Simulation summary

[DFT-r2SCAN] Y2NiP2 [P63/mmc, hexagonal]: average Bader volume of Y = 14.7 Å^3, average Bader volume of Ni = 14.7 Å^3, average Bader volume of P = 25.7 Å^3
[DFT-r2SCAN] YAuSi2 [P21/m, monoclinic]: CIELAB lightness L* = 79, CIELAB a* = 1, b* = 2, C* = 2
[DFT-r2SCAN] K2U3O8(TeO3)2 [P-1]: mh* at 14° from [1−10] = 3.2 m_0, mh* at 25° from [110] = 4.3 m_0, hole effective mass at 2° from the c axis = 5.8 m_0
[r2SCAN+rVV10] C12H14ClN4O7Re [P-1, triclinic]: minimum nitrogen–hydrogen bond distance d_min = 1.02 Å, minimum carbon–hydrogen bond distance d_min = 1.08 Å, minimum carbon–nitrogen bond distance d_min = 1.15 Å, minimum carbon–oxygen bond distance d_min = 1.16 Å, minimum oxygen–chlorine bond distance d_min = 1.44 Å, minimum rhenium–carbon bond distance d_min = 1.91 Å
[DFT-r2SCAN] La2Pt5Si [Imm2, orthorhombic]: La 5d PDOS at EF (states/eV/La atom) = 0.27, La 4f PDOS at EF (states/eV/La atom) = 0.036, Pt 5d PDOS at EF (states/eV/Pt atom) = 0.12, Si 3p PDOS at EF (states/eV/Si atom) = 0.17
[DFT-r2SCAN] YRh4Ga3 [R-3m]: formation energy from the elements = -0.80 eV/atom
[DFT-r2SCAN] BaSiTeO6 [P312, trigonal]: hole effective mass in the ab plane = 5.0 m_0, mh* (∥ c) = 5.3 m_0
[DFT-r2SCAN] GaHf4S8 [F-43m]: density of states at the Fermi energy including spin-orbit interaction = 0.41 per eV per atom
[r2SCAN+U] Fr3CeF6 [C2/m]: magnitude of ms(Ce) with SOC = 0.93 μB, net spin magnetic moment including spin–orbit interaction = 0.99 μB per formula unit
[DFT-r2SCAN] Rb2AlNp3O12 [R-3m, rhombohedral]: formation energy from the elements = -2.82 eV/atom
[DFT-r2SCAN] CoSeS [P213]: per-atom electron population of the occupied Co(3d) states = 7.8, centroid of the occupied Co 3d PDOS (EF = 0) = -2.14 eV, per-atom electron population of the occupied Se(4p) states = 4.2, centroid of the occupied Se 4p PDOS (EF = 0) = -4.86 eV, per-atom electron population of the occupied S(3p) states = 4.4, centroid of the occupied S 3p PDOS (EF = 0) = -5.08 eV
[DFT-r2SCAN] La2NiPt3Ga4 [P-4m2]: minimum nickel–gallium bond distance d_min = 2.48 Å, minimum platinum–gallium bond distance d_min = 2.48 Å, minimum lanthanum–platinum bond distance d_min = 3.30 Å
[DFT-r2SCAN] RbLiHgF6 [P312, trigonal]: conduction-band effective mass parallel to the ab plane = 6.8 m_0, c-axis electron effective mass = 42 m_0
[DFT-HSE06] Li4Sr3Si2N6 [C2/m]: calculated Eg = 3.21 eV
[DFT-r2SCAN] MnPd8Pt2 [C2/m, monoclinic]: shear modulus μ = 62.8 GPa, elastic modulus = 170 GPa, Poisson's ratio σ = 0.35, mass density = 13.1 g/cm^3, incompressibility K = 190 GPa, universal elastic anisotropy (AU) = 1.1
[r2SCAN+rVV10] C28H22N2Nd2O18 [P-1, triclinic]: elastic tensor component C24 = -4.2 GPa, elastic tensor component C25 = 6.3 GPa, elastic tensor component C26 = 0.2 GPa, elastic tensor component C34 = -16.6 GPa, elastic tensor component C35 = 25.4 GPa, elastic tensor component C36 = -11.8 GPa
[r2SCAN+rVV10] C8H12Cl3N5Os [C2/c, monoclinic]: electron band mass = 5.30 m_0
[DFT-r2SCAN] Ba7Al(BO3)6 [R-3, rhombohedral]: minimum boron–oxygen bond distance d_min = 1.37 Å, minimum aluminum–oxygen bond distance d_min = 1.94 Å, minimum barium–oxygen bond distance d_min = 2.62 Å
[DFT-r2SCAN] V4Mn5Al [P4/mmm, tetragonal]: imaginary part of the interband dielectric function at 0.5 eV = 44, imaginary part of the interband dielectric function at 0.75 eV = 28, imaginary part of the interband dielectric function at 1 eV = 19, imaginary part of the interband dielectric function at 1.25 eV = 18, imaginary part of the interband dielectric function at 1.5 eV = 25, imaginary part of the interband dielectric function at 2 eV = 17
[DFT-r2SCAN] IrZnB [P21/m, monoclinic]: D(EF) = 0.31 per eV per atom
[r2SCAN+rVV10] C6H5N3O2 [P212121, orthorhombic]: average QTAIM charge of C = 0.34 e, average QTAIM charge of H = 0.16 e, average QTAIM charge of O = -0.58 e, average QTAIM charge of N = -0.56 e
[r2SCAN+rVV10] AgC3N2H6S [P-1, triclinic]: band gap pressure coefficient = 34.0 meV/GPa, calculated band gap volume deformation potential = -0.56 eV, calculated dE_g^dir/d ln V = -0.42 eV, incompressibility K = 16.6 GPa
[DFT-r2SCAN] Rh4Zn2SnSi [P4/mmm, tetragonal]: bulk elastic modulus = 207 GPa
[DFT-HSE06] VO3H [P21/m, monoclinic]: calculated minimum vertical gap between the valence and conduction bands = 3.61 eV, calculated SOC-corrected band gap = 3.45 eV
[DFT-r2SCAN] Fr3Ag2F9 [P-3m1, trigonal]: V/N = 20.2 Å³/atom
[r2SCAN+U+rVV10] KCo2ScCl8 [C2/m]: distance to the convex hull = 77 meV atom⁻¹, mass density = 2.57 g/cm^3
[r2SCAN+rVV10] Ca5Zn2Bi5 [C2/m, monoclinic]: average interband dielectric loss factor ε″ over the 800–2500 nm band = 16
[r2SCAN+rVV10] LaAsSe [Cmce]: formation energy from the elements = -1.79 eV/atom
[DFT-r2SCAN] BaSn(PO4)2 [P-3, trigonal]: average QTAIM charge of Ba = 1.71 e, average QTAIM charge of Sn = 2.75 e, average QTAIM charge of P = 3.89 e, average QTAIM charge of O = -1.53 e
[DFT-r2SCAN] Sr2AgSn [Fm-3m, cubic]: average QTAIM charge of Sr = 1.33 e, average QTAIM charge of Ag = -0.90 e, average QTAIM charge of Sn = -1.75 e
[DFT-r2SCAN] Ba2NiH4 [C2/c, monoclinic]: formation energy from the elements = -0.51 eV/atom
[r2SCAN+rVV10] C8H10Cl2O4Pb2 [P21/c, monoclinic]: minimum hydrogen–carbon bond distance d_min = 1.09 Å, minimum carbon–oxygen bond distance d_min = 1.26 Å, minimum lead–oxygen bond distance d_min = 2.55 Å, minimum hydrogen–chlorine bond distance d_min = 2.81 Å